Computed values

Calculations on Pb1 Tb2 Te4 (P2/m) with r²SCAN+rVV10 yield a volumetric mass density of 6.91 g/cc and a formation energy ΔE_cp relative to the most competing phases of 35 meV/atom.